Simulation summary

crystal  symmetry  case  functional  remark  result
silicon  -  Pt$_{\mathrm{Si}}$-Se$_{\mathrm{Si}}$ complex, charge 0, spin 1, about C3v symmetry, nucleus: Pt with 3 Si at 2.31 to 2.32 Å and 1 Se at 2.50 Å, part of the defect and with the most spin  PBEsol on HSE06 geometries  the ground state is unsure; a mean over unlike nuclei or directions; not a gapped ground state in this method; sensitive to the k-mesh  net unpaired spin inside the atomic Voronoi polyhedron 0.198 electrons
bixbyite In2O3  Ia-3  Cd on In's site, C2-symmetric In site, charge -1, no free-carrier scattering, 1e20 defects/cm³, 300 K, relaxation-time approximation  HSE06 (partly with r2SCAN force constants) + T-matrix and Boltzmann transport  the same calculation in r2SCAN missed its lab check on dopants that give free carriers; the defect's scattering is probably a little low  vibrational frequency below which modes carry 50% of the phonon heat flux 1.5 THz; phonon mean free path (MFP) at which cumulative κ reaches 50% of the total 130 nm
pristine (010) facet of Pnma NiSi (smallest lattice constant b)  -  N atom (bonded to 2 C and Ta, and to Si of the surface) of intact adsorbed Ta(NMe2)5, surface concentration Γ = 0.44 nm⁻²  RPBE ΔSCF on r2SCAN+rVV10 geometries  its lab check passed, but had no case like this; the thin slab distorts; the surface is metastable, as it has a lower form; at best metastable, as a reacted form is lower  N 1s core-level binding energy (CLBE, Fermi-level reference, aligned to one measured peak) 399.94 eV
hydroxylated α-Al$_2$O$_3$(0001) (15.3 bridging OH/nm²)  -  band of the O-H stretch of hydrogen-bonded OH bonded to two Al (the lower in wavenumber of 2 such; one mode per cell) at the reacting site after the step O-H* + SiPh(OMe)3 → O-SiPh(OMe)2* + MeOH, supercell cross-section 1.4 nm²  r2SCAN+rVV10  such values missed their lab check in r2SCAN+rVV10; the product may have lower forms  band position (harmonic approximation) 3610 cm-1; harmonic band position after H → D exchange 2629 cm-1
antipolar orthorhombic (Pbca) Hf0.5Zr0.5O2 with Ba on 3.12% of the cation sites and compensating vacancies on 1.56% of the O sites  -  clamped to the polar phase's (111) plane at +2% biaxial strain, in its own lowest orientation, one quasi-random Zr16Hf15BaO63 cell  HSE06 on r2SCAN+rVV10 geometries  not checked against measurements  highest occupied energy level vs. that of the ferroelectric Pca2_1 film, aligned on the anions -0.05 eV; lowest unoccupied level relative to that of the polar Pca21 film, aligned at the anions -0.01 eV
amorphous In-Ga-Zn oxide (In:Ga:Zn = 2:3:1)  -  O atom (bonded to 2 In, 1 Ga and 1 Zn; 3.26 Å from the defect) at an O vacancy holding one H (charge +1; as H on metal; the missing O was bonded to 3 In and 1 Ga; nearest metals In at 2.3 Å, In at 2.4 Å, Ga at 2.4 Å, In at 2.5 Å and Ga at 2.8 Å)  r2SCAN  not checked against measurements; a learned potential made the glass; without the cell's charged background, about 0.2 eV higher per unit of positive charge; with the core hole its sign may differ  initial-state oxygen 1s core-electron binding energy minus its mean value in the film without defects 0.15 eV; O 1s binding energy shift in the initial-state approximation, relative to the same atom without the defect -0.02 eV
amorphous In-Ga-Zn-O (In:Ga:Zn = 3:1:2)  -  O atom (bonded to 2 In and 1 Ga; 3.32 Å from the defect) at an O vacancy (charge 0; the missing O was bonded to 1 In and 2 Zn; nearest metals Zn at 1.7 Å, Zn at 1.8 Å, In at 1.8 Å, In at 3.2 Å and Ga at 3.5 Å)  HSE06 on r2SCAN geometries  such values missed their lab check; a learned potential made the glass  C_Q (e²qQ/h) of ¹⁷O 4.90 MHz
indium phosphide  -  Ga$_{\mathrm{P}}$ center, charge +3, spin 1/2, about Cs symmetry, nucleus: P with 4 In at 2.51 to 2.58 Å, 4.52 Å from the atom with the most spin, mean of 2 alike  r2SCAN on HSE06 geometries  this charge is never the stable one; the isotropic part lacks core polarization  isotropic component of the phosphorus-31 hyperfine tensor 44.2 MHz; dipolar ³¹P hyperfine coupling T (A∥ = A$_{iso}$ + 2T) 16.9 MHz
bulk GaN (P63mc) in which titanium occupies 6.25% of the gallium positions (impurity density 2.7×10²¹ cm⁻³)  -  q = 0 dopants in a periodic supercell, undoped-host r2SCAN lattice parameters, site symmetry C$_s$, scalar-relativistic  TASK on r2SCAN geometries  not checked against measurements; another form is close in energy, and other methods may prefer it; the band is ill-defined, so it's taken as rigid; dopant states pin the Fermi level, so the carrier count is an estimate  ε$_F$ − ε$_c$ 0.462 eV
F-terminated amorphous HfO$_2$ (6.7 F nm⁻²)  -  surface Hf atom (bonded to 5 O and F, and to Ru of the adsorbate; 3.3 Å below the adsorbate-free surface's top heavy atom) beside intact adsorbed RuCp2, surface concentration Γ = 0.84 nm⁻²  PBEsol ΔSCF on r2SCAN+rVV10 geometries  its lab check passed, but had no case like this; one small patch, and a learned potential made the glass; the surface is metastable, as it has a lower form; its calibration, in a metal, may not carry over; less sure for a transition metal in a compound  Hf 4f7/2 binding energy (referenced to the vacuum level of the adsorbate-free surface, calibrated to one measured line) 22.19 eV
zinc-blende SiGe  F$\bar{4}$3m, no. 216  F$_{\mathrm{i}}$-O$_{\mathrm{i}}$ complex, an ordered alloy, charge 0, spin 1/2, about Cs symmetry, nucleus: Si with 4 Ge at 2.39 to 2.43 Å and 1 F at 2.70 Å, 6.13 Å from the atom with the most spin, mean of 2 alike  HSE06  this charge is never the stable one; sensitive to the k-mesh; the isotropic part lacks core polarization  ²⁹Si A-tensor principal component of least magnitude -5.80 MHz; ²⁹Si A-tensor principal component of second-largest magnitude -5.97 MHz; ²⁹Si principal hyperfine coupling constant of largest magnitude -14.4 MHz
α-In2Se3-type monolayer of Al2Se3 in its polar form  -  the polar form is taken with its fourfold metal below and sixfold above, in an applied vertical field D/ε0, positive upward, atoms held fixed, steps are vacuum above minus below, without the applied field's own drop  r2SCAN+rVV10  not checked against measurements  potential step under an external out-of-plane electric field of 2 V/nm -380.4 mV
amorphous In-Ga-Zn oxide (In:Ga:Zn = 4:1:1)  -  Zn atom (bonded to 4 O; 3.59 Å from the defect) at an O vacancy holding one H (charge -1; as H on metal; the missing O was bonded to 2 In, 1 Ga and 1 Zn; nearest metals Zn at 2.0 Å, In at 2.2 Å, In at 2.3 Å, Ga at 2.5 Å and Ga at 3.3 Å)  r2SCAN  such values missed their lab check; a learned potential made the glass; it may ionize in a larger cell; metals trap two of the electrons, and in HSE06 such forms are almost never as stable as charge +1; the sign means little, as η is near 1  ⁶⁷Zn quadrupolar coupling constant C_Q -23.1 MHz; EFG tensor asymmetry 0.98
interstitially incorporated Pt in amorphous WSi$_2$  -  relaxation started from the biggest holes in the network, averaged over sites  r2SCAN  a learned potential made the glass  Bader charge of Pt at the saddle point of the lowest-barrier hop -1.49 e; Bader volume of Pt at the saddle point of the lowest-barrier hop 20.7 Å^3; magnetic moment of Pt at the saddle point of the lowest-barrier hop 0 μB; d$_{min}$(Pt–X), X = any atom, at the lowest-energy-barrier saddle point 2.34 angstrom
clean GaP(110)  -  reaction GaCl(g) → GaCl* (adsorption of a growth species), 1.25 nm² cell  HSE06-D3(BJ)//r2SCAN+rVV10  not checked against measurements  adsorption energy, negative values indicate binding -1.63 eV
restructured bare (001) surface of monoclinic ZrO$_2$ following exchange of 8.4 oxygen atoms per nm² for 2 F apiece  -  removal of one surface atom as ZrF4(g), 1.07 nm^2 surface supercell  HSE06//r2SCAN+rVV10  not checked against measurements; a rebuilt layer, which a real surface needn't reach; an upper bound  minimum removal energy over the sites sampled, any ligands coming from the surface 2.08 eV
fluorinated w-ZnO(10$\bar{1}$0), 11.9 F nm⁻²  -  Al atom (in C2H6Al; bonded to 2 C, and to F and O of the surface) of reacted AlMe2Cl (split into C2H6Al (on F, O and Zn) and Cl (on Zn)), surface concentration Γ = 0.75 nm⁻²  HSE06 ΔSCF on r2SCAN+rVV10 geometries  not checked against measurements; the surface is metastable, as it has a lower form; other products may be lower  Al 2p3/2 BE shift from the vapor-phase Me2AlCl value for Al with bonds to 2 C and Cl -0.38 eV
reaction MoH(Cp)* → MoH* + (Cp)* on Mo(110)  -  -  harmonic transition-state theory on RPBE//rev-vdW-DF2  an adsorbate's ring lies on the surface, and has nearly left its metal  log10 of the forward rate constant in s⁻¹ at 200 °C 9.1; log10 of the forward rate constant in s⁻¹ at 300 °C 9.8; log10 of the forward rate constant in s⁻¹ at 400 °C 10.3
gallium nitride  -  Ge$_{\mathrm{Ga}}$-Li$_{\mathrm{Ga}}$ complex, charge -1, atom: N with 1 Ge at 1.82 Å, 2 Ga at 1.92 Å and 1 Li at 2.09 Å, 1.8 Å from the defect  r2SCAN ΔSCF  such values missed their lab check  N 1s core-level binding energy shift from the defect-free crystal -0.67 eV; initial-state contribution to the N 1s core-level shift relative to the perfect crystal -0.79 eV; final-state contribution to the N 1s core-level shift relative to the perfect crystal 0.12 eV
diamond (carbon)  -  Al$_{\mathrm{C}}$-V$_{\mathrm{C}}$ complex, charge -1, spin 1, about D3d symmetry, nucleus: C with 3 C at 1.51 to 1.52 Å and 1 Al at 2.02 Å, with the most spin, mean of 6 alike  r2SCAN on HSE06 geometries  in a test radical the isotropic part was over 25% off the all-electron value  A$_{iso}$(¹³C) 46.3 MHz; dipolar part of the ¹³C hyperfine interaction, (A∥ − A$_{iso}$)/2 13.2 MHz
cubic boron nitride  F$\bar{4}$3m, no. 216  Au$_{\mathrm{B}}$ center  r2SCAN  the spin is unsure  Au local moment for q = +1 (PAW sphere) 0.83 μB; Au local moment for q = 0 (PAW sphere) 0.61 μB; Au local moment for q = -1 (PAW sphere) 0.33 μB
O_i near SiO$_2$/4H-SiC on the polar (0001) and (0001̄) faces (model 3)  -  1.0 Å into the amorphous SiO$_2$ from interface 1, the Si face, (0001), of 4H-SiC against SiO$_2$, bonded to 2 Si at charge 0, bonded to 2 Si at charge -2  HSE06  one site in one model; one charge is only metastable; its rebonding leaves an atom further out short of a bond; the defect moves or rebonds away from this site; this method missed its lab check  position of the 0/-1 charge transition level relative to the valence-band maximum of 4H-SiC 4.32 eV; 0/-1 transition level below the CBM of 4H-SiC -1.18 eV; thermodynamic transition level ε(0/-1) relative to the valence band maximum of amorphous SiO$_2$ 6.87 eV; energy from the 0/-1 transition level up to the amorphous SiO$_2$ CBM 0.60 eV
I atom on Ni-terminated δ-Ni$_2$Si(100) with axes b < a < c and a PF$_3$ precoverage of 2.9 nm⁻²  -  cell cross-section 1.05 nm^2  rev-vdW-DF2  this method missed its lab check on clean surfaces  adsorption energy E$_{ads}$ (negative = bound) -2.90 eV; coverage-induced change in adsorption energy from the clean surface (positive if weaker) 0.21 eV
3C-SiC (F-43m) with Zn on 3.12% of the Si sites (1.5×10²¹ cm⁻³)  -  periodic array of neutral dopants, at the undoped r2SCAN lattice, no spin-orbit coupling  LAK on r2SCAN geometries  not checked against measurements; its carriers are neither clearly free nor bound; the valence band edge is ill-defined  calculated average energy above E$_v$ of the dopant-induced gap band in the majority-spin channel 0.08 eV; calculated lower edge of the majority-spin in-gap impurity band relative to the VBM -0.06 eV; calculated E$_{top}$ − E$_{VBM}$ of the majority-spin in-gap impurity band 0.20 eV; majority-spin in-gap impurity band (IB) filling factor 100 %; Zn contribution to the majority-spin impurity band in the band gap 11 %; fraction of the majority-spin in-gap impurity band localized on the nearest neighbors of Zn 29 %
amorphous In-Ga oxide (In:Ga = 1:2)  -  Ga atom (bonded to 4 O; 3.78 Å from the defect) at interstitial H (charge +1; as a hydroxyl; nearest metals Ga at 2.2 Å, Ga at 2.4 Å, Ga at 2.5 Å, In at 2.9 Å and Ga at 3.3 Å)  r2SCAN  such values missed their lab check; a learned potential made the glass  ⁷¹Ga quadrupole coupling constant (C_Q) -16.2 MHz; EFG tensor asymmetry 0.43
α-quartz silica  -  Ge$_{\mathrm{Si}}$-Li$_{\mathrm{i}}$ complex, q = 0, S = 1/2, approximately C1 symmetry  PBEsol on HSE06 geometries  this charge is never the stable one  total germanium spin population 0.43 electrons; total lithium spin population 0.00 electrons; total oxygen spin population 0.54 electrons; total silicon spin population 0.02 electrons
M-phase (P21/c) Hf$_{0.5}$Zr$_{0.5}$O$_2$ (111) film with 6 layers of metal ions and vacuum on both sides  -  Hf and Zr in alternate planes, bare, doped with 1 Si for Hf per 49 Å² cell, dopants in the second cation layer  one-shot HSE06 on r2SCAN+rVV10 orbitals and geometries  not checked against measurements  dissolution energy of SiO2 (α-cristobalite) with formation of monoclinic HfO$_2$ 1.633 eV per Si
beta-Si3N4  P63/m  Al on Si's site next to C on Si's site, net spin 1 μB at charge 0 and 0 μB at charge -1, in a metastable form at charge -1  DD-r2SCAN  such barriers missed their lab check, and real ones can be far lower  ΔE$_b$ for h⁺ capture (Marcus), initial charge state -1 0.45 eV
sinoite (disilicon dinitride oxide)  -  C$_{\mathrm{i}}$ center, at the global minimum of its migration energy profile  PBEsol  a rival form or path lies close; not checked against measurements  relaxation volume in charge state 0 7.3 Å^3
antipolar orthorhombic (Pbca) Hf0.5Zr0.5O2 with Y on 6.25% of the cation sites and Ta on 6.25% of the cation sites  -  clamped to the polar phase's (001) plane at 0% biaxial strain, in its own lowest orientation, one quasi-random Hf14Zr14Y2Ta2O64 cell  r2SCAN+rVV10  not checked against measurements  ΔE relative to the polar Pca2_1 film -15.6 meV per formula unit
diamond-cubic Ge  Fd-3m  As on Ge's site next to a vacancy of Ge, in its lowest form at each charge  DD-r2SCAN  -  relaxation volume in charge state 0 -15.8 Å^3; lower bound over defect orientations of the formation energy change per unit tensile biaxial strain in the (001) plane, defect charge 0 63 meV/%; largest (most positive or least negative) strain derivative of the formation energy among defect orientations, (001) biaxial tension, q = 0 158 meV/%; dE_f/dε for uniaxial stress ∥ [110] (ε > 0 in tension, q = 0, min. over orientations) -2 meV/%; strain sensitivity of the defect formation energy under [110] uniaxial tensile stress, signed maximum over orientations (q = 0) 156 meV/%
H interstitial near the amorphous La$_2$O$_3$/amorphous HfO$_2$ interface  -  d = 5.2 Å from interface 1 into a-HfO$_2$, bonding: 1 O (q = +1), 3 Hf (q = -1)  r2SCAN  one site in one model; the same calculation in HSE06 missed its lab check  thermodynamic transition level ε(+1/-1) relative to the valence band maximum of amorphous La$_2$O$_3$ 2.29 eV